non-crystalline SiO$_2$ with 4.1 surface OH groups per square nanometer, reaction [C6H5O3P]H* + Ru(EtCp)2 → [C6H5O3P]Ru(EtCp)* + EtCpH (Ru(EtCp)2 = bis(ethylcyclopentadienyl)ruthenium) at a full inhibitor layer of phenylphosphonic acid (bound by PhPO3H2 + OH* → PC6H6O3* + H2O; 3.4 per nm²), less one molecule per cell,, 1.45 nm² supercell; rev-vdW-DF2//r2SCAN+rVV10 (remark: not checked against measurements; an unconfirmed saddle; one patch of a glass that a learned potential made; the slab has a lower form); E$_{TS}$ relative to the separated reactants: 1.75 eV; activation barrier from the adsorbed state: 2.51 eV
pristine Ru(0001), reaction HfCl4 → HfCl3* + Cl* at a full inhibitor layer of 1-hexene (bound by BuCHCH2 → C6H11* + ½ H2; 4.4 per nm²), less one molecule per cell,, 1.57 nm² supercell; optB88-vdW//r2SCAN+rVV10 (remark: not checked against measurements; the inhibitors move aside, over an unknown barrier; the top may be a constrained point on the way into the layer); E$_{TS}$ relative to the separated reactants: -0.18 eV; E$_{TS}$(inhibited) − E$_{TS}$(uninhibited), each at its best site: 2.06 eV
bare TiN(100), reaction [C12H28NSi]* + Ru(EtCp)2 → EtCp* + [C12H28NSi]Ru(EtCp)* (Ru(EtCp)2 = bis(ethylcyclopentadienyl)ruthenium) at a full inhibitor layer of (dimethylamino)dimethyl(octyl)silane (bound by SiMe2(nOct)(NMe2) → SiC12H28N* + ½ H2; 1.1 per nm²), 1.78 nm² cell; rev-vdW-DF2//r2SCAN+rVV10 (remark: not checked against measurements; from a constrained structure, not a true saddle); E$_{TS}$ relative to the separated reactants: 4.79 eV
amorphous HfO2 with 6.7 OH per nm², reaction O-[C6H15Si]* + Hf(NMe2)4 → O-Hf(NMe2)3* + [C6H15Si]NMe2 (Hf(NMe2)4 = tetrakis(dimethylamido)hafnium) at a full inhibitor layer of butyl(dimethylamino)dimethylsilane (bound by SiMe2(nBu)(NMe2) + H* → SiC6H15* + C2H7N; 2.5 per nm²), less one molecule per cell,, 1.19 nm² cell; rev-vdW-DF2//r2SCAN+rVV10 (remark: not checked against measurements; from a constrained structure, not a true saddle; one patch of a glass that a learned potential made); E$_{TS}$ relative to the separated reactants: 1.46 eV; activation barrier from the adsorbed state: 1.88 eV
pristine W(110), reaction HfCp(NMe2)3 → Hf(C5H5)(NMe2)2* + NMe2* (HfCp(NMe2)3 = (cyclopentadienyl)tris(dimethylamido)hafnium) at a full inhibitor layer of (dimethylamino)dimethyl(octyl)silane (bound by SiMe2(nOct)(NMe2) → SiC11H26N* + CH3*; 1.3 per nm²), 1.48 nm² supercell; r2SCAN+rVV10 (remark: not checked against measurements; an unconfirmed saddle; the inhibitors move aside, over an unknown barrier); E$_{TS}$ relative to the separated reactants: 0.92 eV; activation barrier from the adsorbed state: 1.87 eV; E$_{TS}$(inhibited) − E$_{TS}$(uninhibited), each at its best site: 3.89 eV
pristine Cu(111), reaction RuO4 → RuO3* + O* at a full inhibitor layer of octylphosphonic acid (bound by OctPO3H2 → PC8H18O3* + ½ H2; 5.4 per nm²), 1.48 nm² supercell; r2SCAN+rVV10 (remark: not checked against measurements; a higher saddle may lie on the way; the inhibitors move aside, over an unknown barrier); E$_{TS}$ relative to the separated reactants: 0.74 eV; activation barrier from the adsorbed state: 1.24 eV; E$_{TS}$(inhibited) − E$_{TS}$(uninhibited), each at its best site: 3.55 eV